Computed values

## CsRbSrH₄ (space group Cmcm, no. 63), lattice parameters set to CsRbCaH₄ values
HSE results
calculated lowest direct bandgap: 3.779 eV

## V6NiBi2 (space group P-62m), on the lattice of Ti6NiBi2
PET-OMat-S (machine-learned potential) results
Voigt–Reuss–Hill shear modulus: 24.90 GPa
isotropic Young's modulus in the Voigt–Reuss–Hill (VRH) scheme: 65.52 GPa
C11: 121.4 GPa
C12: 47.62 GPa
C13: 39.47 GPa
C33: 65.79 GPa

## CaCdCu₄O₆ (space group Pmm2, no. 25), (001) in-plane biaxial strain of +1%
MS-PBEl results
reflectance (589 nm): 19.16 %
589 nm refractive index: 1.983
optical extinction coefficient at a wavelength of 589 nm: 0.955
193 nm refractive index: 1.805
optical extinction coefficient at a wavelength of 193 nm: 1.041

## MnBAsO (space group Pmc2₁, no. 26), at 12 GPa
GGA-PBEsol results
lattice parameter along the a axis: 2.729 angstrom
unit-cell edge length b: 8.001 angstrom
length of lattice vector c: 4.197 angstrom
density ρ: 5.678 g/cc
mean nearest-neighbor separation: 1.814 angstrom
d_min(B–first shell): 1.370 angstrom